Simulation summary

trigonal Cd4 Pb2 S5 Se1 (No. 156)
functional: HSE06@PBE
theoretical lowest direct bandgap: 1.968 eV

hexagonal B5 N6 Sb1 (No. 187)
functional: PBE+D3(BJ)
volume per atom: 11.1 Å³/atom

orthorhombic Fe2 O1 Se1 (No. 65), ε<sub>biax</sub> = -1% in the (001) plane
functional: GGA-PBEsol
net magnetic moment μ: 0.00 Bohr magnetons per atom

rhombohedral sodium lithium niobium oxide (NaLiNb<sub>2</sub>O<sub>6</sub>) (No. 146), applied [0001]–[11-20] shear of +1.5%
functional: GGA-PBEsol
directionally averaged hole effective mass (harmonic mean): 2.748 m_e
E<sub>strained</sub> − E<sub>unstrained</sub>: 0.364 meV atom⁻¹
shearing stress: 0.691 GPa

tetragonal lutetium orthotantalate (LuTaO<sub>4</sub>) (No. 115)
functional: rSCAN
formation energy per atom: -3.34 eV atom⁻¹

rhombohedral Ge4 Se1 Sn1 Te4 (No. 160)
functional: rVV10
CBM effective mass: 0.24 m_e

gamma′-Fe<sub>4</sub>C (No. 221), ε<sub>biax</sub> = +3% in the (001) plane
functional: WC
net magnetic moment μ: 1.72 Bohr magnetons per atom

tetragonal lead hafnium titanium oxide (Pb<sub>2</sub>HfTiO<sub>6</sub>) (No. 107)
functional: PBEsol+U
theoretical band gap E<sub>g</sub>: 2.31 eV